Simulation summary

Calculations on CsLiZnO2 (P3m1) with GGA-PBEsol yield a conduction-band effective mass of 0.30 m_e.

Calculations on orthorhombic Ga$_{2}$SSe$_{2}$ (Imm2) with GGA-PBEsol yield a conduction-band effective mass of 0.15 m_e.

Calculations on monoclinic MgNaRbO$_{2}$ (C2/c) with r²SCAN yield a conduction-band effective mass of 0.37 m_e.

Calculations on tetragonal Zn$_{3}$Be$_{2}$S$_{4}$Se (I$\bar{4}$m2) with GGA-PBEsol yield a conduction-band effective mass of 0.32 m_e.

Calculations on rhombohedral Si$_{3}$Ge$_{3}$N$_{8}$ (R$\bar{3}$m) with r2SCAN+rVV10 yield a conduction-band effective mass of 0.37 m_e.

With DFT-LDA, we obtain for tetragonal GaCuCl$_{4}$ (I$\bar{4}$) a conduction-band effective mass of 0.46 m_e.

Calculations on InAsO4 (I41/a) with SCAN+rVV10 yield a conduction-band effective mass of 0.22 m_e.

With GGA-PBEsol, we obtain for tetragonal Ag$_{2}$CaBaTe$_{2}$F$_{2}$ (P4mm) a conduction-band effective mass of 0.22 m_e.

Calculations on cubic Li$_{2}$KSb (Fm$\bar{3}$m) with GGA-PBEsol yield a conduction-band effective mass of 0.47 m_e.

Calculations on AuAlS2 (P3m1) with HSE (remark: doubtful) yield a conduction-band effective mass of 0.19 m_e.

Calculations on Mg4SSeTe2 (R3m) with rMS-RPBEl yield a conduction-band effective mass of 0.25 m_e.

With mTASK, we obtain for GeSn2S5Se (P3m1) a conduction-band effective mass of 0.47 m_e.